{"formula": "amorphous InGaZnO4 with 6.9 OH per nm²", "case": "reaction OH* + HCOOH → O2CH* + H2O (surface group's replacement), 1.16 nm² cell", "xc": "r²SCAN+rVV10", "remark": "one patch of a glass that a learned potential made", "d_Ga–O (newly formed bond, final state) [Å]": 1.87}